First-principles data

With hybrid DFT (HSE06), we obtain for alpha-germanium telluride (space group No. 160) (strained +1.8% in shear between [11-20] and [1-100]) a calculated E<sub>gap</sub> of 0.60 eV. As measured, unstrained GeTe (R3m) has an optical gap of 0.8 eV (crystalline, approximate absorption edge, probably Burstein-shifted above the true gap).
With HSE12s, we obtain for Rh2Co3Ni (space group C2/m) (-1% uniaxial strain along [001]) a calculated E<sub>gap</sub> of 0.00 eV.
Calculations on orthorhombic Rh<sub>5</sub>Pb<sub>3</sub> (space group No. 65) with hybrid DFT (HSE06) yield a calculated E<sub>gap</sub> of 0.00 eV.
Calculations on Ca3Sr3As4P2 (space group P-62m) (on the lattice of Ba3Sr3As4P2) with hybrid DFT (HSE06) yield a calculated E<sub>gap</sub> of 0.29 eV.